## amorphous InZnO_x (In/Zn = 5/1), In atom (bonded to 4 O and 1 H; to 5 O without the defect; 2.24 Å from the defect) at an O vacancy holding one H (charge +1; as H on metal; the missing O was bonded to 4 In; nearest metals In at 2.0 Å, In at 2.4 Å, In at 2.4 Å, In at 2.9 Å and In at 3.4 Å)
DFT (r2SCAN) results
remark: such values missed their lab check, which had only other elements; a learned potential made the glass; the sign means little, as η is near 1
quadrupole coupling C_Q of ¹¹⁵In: -250 MHz
field-gradient asymmetry η: 0.90

## reaction Ru(chd)* → Ru(cyclo[CH2CHCHCHCHCH])* + H* on Al/Ru-terminated RuAl(110), chd: 1,3-cyclohexadiene
optB88-vdW//rev-vdW-DF2 results
remark: this method puts whole depositions too far uphill; an adsorbate's ring lies on the surface, and has nearly left its metal
reaction energy (each species adsorbed separately): -0.44 eV

## cubic ruthenium monosilicide (RuSi) (Pm-3m, No. 221), Br at an interstitial site, lowest-energy site, Br referenced to HBr with H2 as by-product
r2SCAN+rVV10 on rescaled r2SCAN geometries results
remark: not checked against measurements; the small cell strains the interstitial, raising its energy
solution energy (without zero-point energy): 11.36 eV
solution energy (with zero-point energy from r2SCAN): 11.38 eV

## dissociation of adsorbed HCOOH into adsorbed HCOO and H on the Rh(211) surface precovered with 1.7 MeCp ligands per nm², supercell area of 1.78 nm²
rev-vdW-DF2 results
remark: not checked against measurements; the layer has a lower arrangement that the search missed
reaction energy (each species adsorbed separately): -0.99 eV

## amorphous Si3N4 with 4.3 NH2 and 4.3 NH per nm², etch step (*N)3Si(OH) + H2O(g) → (*N)2Si(OH)2 + *NH (H2O breaking the Si-N back bond), at the Si that starts bonded to O at 1.65, N at 1.73, N at 1.78 and N at 1.79 Å, whose 1.79 Å bond breaks, 1.16 nm² cell
r2SCAN+rVV10 results
remark: not checked against measurements; one patch of a glass that a learned potential made; one site of one small amorphous model; the surface is metastable, as it has a lower form
adsorption energy before reaction (negative if bound): -0.87 eV

## reduced-density amorphous InGaZnO4 (ρ = 5.53 g cm⁻³), O atom (neighbours Ga at 1.84 Å (which has 4 O), Zn at 1.92 Å (4 O), In at 2.07 Å (5 O)), pristine, quenched model 8, 1 eV broadening, energies calibrated against the measured ZnO peak
r2SCAN with a full core hole results
remark: not checked against measurements; a learned potential made the glass
peak cross-section of the O K-edge absorption (the only peak): 1.38 Mb

## shorted metal-insulator-metal capacitor with CoAl(110) electrodes and a wurtzite AlN(0001) dielectric, 8 cation planes thick, CsCl-type CoAl strained to fit the film, abrupt single-domain model, polarized from bottom to top, with one N vacancy in the outermost layer at the bottom interface, one per 42 Å², neutral cell
LDA on r2SCAN+rVV10 geometries results
remark: not checked against measurements
vacancy formation energy (relative to N2 at 0 K, uncorrected): 3.13 eV

## gaseous RhH(OH)Cl3
ωB97M-V//ωB97X-D3(BJ) results
remark: a species has a lower, rearranged form
ground-state spin multiplicity: 3

## TaN(001)/amorphous HfO2/TaN(001) with an excess of 4.8 O atoms nm⁻², N atom (bonded to 5 Ta at 2.08 to 2.22 Å; 2.1 Å from the defect's centre; 1.5 Å into the electrode from the electrode's outer plane) at interstitial H (3.2 Å into the electrode from the electrode's outer plane) in a stack
LAK ΔSCF on r2SCAN geometries results
remark: atoms' shifts narrowly missed their lab check; one small model of the interface; the stack has a lower, rebuilt form
core-level N 1s binding energy (from the Fermi level, calibrated to one measured line): 397.07 eV
core-level N 1s binding-energy shift (relative to the mean line inside the electrode without the defect): -0.90 eV

## gaseous IrCp(CO)(NCMe), name: (acetonitrile)(carbonyl)(cyclopentadienyl)iridium
G0W0@ωB97X-D3(BJ)//ωB97X-D3(BJ) results
remark: not checked against measurements
binding energy of occupied level 19 (counted from the highest, with levels of like energy grouped): 18.5 eV
binding energy of occupied level 20 (counted from the highest, with levels of like energy grouped): 18.5 eV
binding energy of occupied level 21 (counted from the highest, with levels of like energy grouped): 23.1 eV
binding energy of occupied level 22 (counted from the highest, with levels of like energy grouped): 23.9 eV
binding energy of occupied level 23 (counted from the highest, with levels of like energy grouped): 27.5 eV
binding energy of occupied level 24 (counted from the highest, with levels of like energy grouped): 27.8 eV

## Si(111), with one H on each top Si atom, then modified (added HF: 5.2 per nm²), recoil ejection of SiF3 from the surface, kick along the outward normal to the group SiF3 as a whole, which has 1 Si-Si bond to the surface and whose Si lies 1.13 Å below the highest atom, 1.15 nm² cell at 0 K, one trajectory after a recoil of 6.271 eV, the departing fragment being the kicked atoms with any ligands that hung on them, less any that have broken away
r2SCAN molecular dynamics results
force pulling the departing fragment back (at 14.8 fs): 1.35 eV/Å
force pulling the departing fragment back (at 28.3 fs): 1.84 eV/Å
force pulling the departing fragment back (at 43.3 fs): 2.05 eV/Å
force pulling the departing fragment back (at 61.3 fs): 2.16 eV/Å
force pulling the departing fragment back (at 82.3 fs): 2.20 eV/Å
force pulling the departing fragment back (at 109.3 fs): 1.62 eV/Å

## amorphous In-Ga-Zn oxide (In:Ga:Zn = 3:2:1), O atom (bonded to 4 In and 1 Zn; 3.16 Å from the defect) at an O vacancy holding one H (charge +1; as H on metal; the missing O was bonded to 2 In, 1 Ga and 1 Zn; nearest metals Ga at 1.9 Å, Zn at 2.1 Å, In at 2.3 Å, In at 2.7 Å and In at 3.2 Å)
DFT (r2SCAN) results
remark: not checked against measurements; a learned potential made the glass; without the cell's charged background, about 0.2 eV higher per unit of positive charge; with the core hole its sign may differ
initial-state O 1s binding-energy shift (relative to its element's mean in the defect-free film): 0.22 eV
initial-state O 1s binding-energy shift (relative to the same atom without the defect): 0.04 eV

## otherwise adsorbate-free GaAs(110) slab with an applied in-plane strain of −3.0%, reaction H* + H* → H2(g) (recombinative desorption) at two bonded surface atoms (Ga-H and As-H), 1.27 nm² supercell
transition-state theory on r2SCAN+rVV10 results
remark: this method missed its lab check on barriers; a higher saddle may lie on the way
log10 of the rate constant of crossing the barrier in s⁻¹ (400 °C): 3.6
log10 of the rate constant of crossing the barrier in s⁻¹ (550 °C): 5.4
log10 of the rate constant of crossing the barrier in s⁻¹ (700 °C): 6.6

## Al(CH3)2Cl(ads) on Al3Ta(110) with Al termination and a precoverage of 17.2 Al/nm², supercell area of 1.4 nm²
RPBE//rev-vdW-DF2 results
remark: the same calculation in rev-vdW-DF2 missed its lab check on clean surfaces
adsorption energy (negative if bound): -0.18 eV
change in adsorption energy from the clean surface (positive if weaker): 0.44 eV

## gaseous C2H5I, name: iodoethane
binary-encounter-Bethe (BEB) theory on G0W0 levels//ωB97X-D3(BJ) results
remark: not checked against measurements
total electron-impact ionization cross section at 10 eV: 0.192 Å²
total electron-impact ionization cross section at 12 eV: 1.11 Å²
total electron-impact ionization cross section at 15 eV: 2.73 Å²
total electron-impact ionization cross section at 20 eV: 5.46 Å²
total electron-impact ionization cross section at 30 eV: 9.03 Å²
total electron-impact ionization cross section at 50 eV: 11.4 Å²

## oxidation of the Si-Si bond of cluster-model SiGe, Si(OH)3-Si(GeH3)3, by peracetic acid (PAA) in water, multistep oxidation in 1 M etchant with 3 extra explicit solvent waters
r2SCAN-D4/SMD//B3LYP-D4 results
remark: this method missed its lab check; in ωB97M-V/SMD it lies below a neighboring minimum, so is no barrier from that side
Gibbs energy of the second transition state relative to the separated reactants (H transfer, 25 °C): 37.8 kJ/mol